DFT results

SrCdZnF6 [Aea2] was studied in r²SCAN+U, scaled to measurement, where its Mn²⁺ emission energy (r2SCAN+U) equals 2.15 eV.
The (110) surface of LiPbF3 [Pm-3m] was studied in DFT-r2SCAN, where its surface energy per unit area equals 0.44 J/m^2.
Within DFT-HSE06, SrSn2As2 [R-3m] is found to have a theoretical E_gap of 0.00 eV.
GaAs with 40% AlAs, doped with 10^18.2 cm⁻³ Mg, grown at 500 °C with anion share 0.85 and 10^−1 bar of hydrogen, annealed at 400 °C was studied in HSE (33% exact exchange) defect energies in mass action, where its log₁₀ of the hole density in cm⁻³ equals 18.03, its log10 of the compensating charge density in cm⁻³ equals 15.88 and its chemical-potential supersaturation equals 0.218 eV.
Within DFT-r2SCAN, Y4Mg4H [P4/mmm] is found to have an atomic volume of 24.3 Å³/atom.
GaN: the GaN(10−10) surface with 1 Mg and 1 O added, structure c5ce11 was studied in PBEsol, where its total energy change from the initial state equals 0.14 eV.
Within r²SCAN+U, scaled to measurement, CdP2O6 [I-4] is found to have a Mn²⁺ emission energy (r2SCAN+U) of 2.36 eV.
Within DFT-r2SCAN, ScBe2 [P6/mmm] is found to have a magnetic moment of 0.00 μ_B/atom.
When CaSi (orthorhombic, Cmcm) is measured, the density is 2.39 g/cm³ (298 K). CaSi [Pnma] was studied in DFT-r2SCAN, where its mass density equals 2.39 g/cm³, its decomposition energy (negative if stable) equals 10 meV per atom, its E_coh per atom equals 3.97 eV/atom and its electronic density of states at the Fermi level N(EF) equals 0.33 per eV per atom.
900 °C-grown Ge with 10^20/cm³ Ga doping and 10^20.7/cm³ Sn co-doping was studied in r²SCAN, where its log₁₀ of the hole density in cm⁻³ equals 20.00, its acceptor level measured from the valence-band edge equals 0.00847 eV and its chemical-potential supersaturation equals -0.213 eV.
As measured, CuAl (C2/m) has a density of 5.31 g/cm³ (η). η2-CuAl [C2/m] was studied in DFT-r2SCAN, where its mass density equals 5.51 g/cm³, its decomposition energy (negative if stable) equals -10 meV per atom, its E_coh per atom equals 3.98 eV/atom and its electronic density of states at the Fermi level N(EF) equals 0.19 per eV per atom.
LiCd7PdRh15O32 [R3m] was studied in G0W0 from r²SCAN, before the exciton, where its theoretical fundamental gap from G0W0 without electron–hole interaction equals 1.05 eV.
Ba2Mo3RuP4 [P42/mcm] was studied in DFT-PBE, where its mass density equals 6.25 g/cm³, its E_coh per atom equals 5.03 eV/atom and its electronic density of states at the Fermi level N(EF) equals 0.72 per eV per atom.
Within DFT-r2SCAN, LuAlCO [R-3m] is found to have a mass density of 7.52 g/cm³, a decomposition energy (negative if stable) of 0 meV per atom and an E_coh per atom of 6.48 eV/atom.
Within band alignment in G0W0 (on r²SCAN's bands), the (11-1) surface of ZnTeO4 [P21/c] is found to have an IP (G0W0, most stable surface) of 9.04 eV and a G0W0 electron affinity of 6.19 eV.
The (001) surface of Ca2Ni6In [I41/amd] was studied in DFT-r2SCAN, where its work function φ equals 3.20 eV.
Within r²SCAN+rVV10, the (001) surface of ZnAl2S4 [P21/m] is found to have a surface energy per unit area of 0.13 J/m^2.
Within DFT-r2SCAN, Zr2Ir9Pt4Al5 [P4/mmm] is found to have a formation energy of -0.84 eV/atom.
Al2BAs2O8(AsO4) [C2] was studied in DFT-r2SCAN, where its formation energy equals -2.04 eV/atom.
Within DFT-r2SCAN, the (112) surface of Ta2Si [I4/mcm] is found to have a work function φ of 4.08 eV.
the Cr³⁺ center in Cs2KInF6 under 8 GPa of external pressure was studied in embedded-cluster CASCI(3,5) on r²SCAN orbitals, where its ²E level equals 1.969 eV, its ⁴T_2 absorption band maximum equals 1.809 eV, its ⁴T_2 absorption–emission Stokes shift equals 0.335 eV and its emitted photon energy equals 1.475 eV.
The (001) surface of CuAl2-type TiN2 was studied in DFT-PBE, where its surface energy per unit area equals 1.85 J/m^2.
Ba3AuH5 [Cmcm] was studied in DFT-r2SCAN, where its mass density equals 5.42 g/cm³ and its E_coh per atom equals 2.96 eV/atom.
Within r²SCAN, GaAs, doped with 10^16.4 cm⁻³ Zn, grown at 600 °C with anion share 0.2 and 10^−1 bar of hydrogen, annealed at 400 °C (remark: in holes, at the solubility limit) is found to have a base-10 logarithm of the doping limit per cm³ of 19.85.